Calculated properties

r²SCAN run on La6Zn2C (P21/c) finished: principal EFG component V_zz at the Zn site = 3.13 ×10²¹ V/m², asymmetry parameter η of the Zn EFG tensor = 0.27, absolute value of eQV_zz/h at the zinc nucleus = 9.23 MHz, highest pure quadrupole resonance frequency of zinc = 2.73 MHz, principal EFG component V_zz at the C site = 0.15 ×10²¹ V/m², asymmetry parameter η of the C EFG tensor = 0.79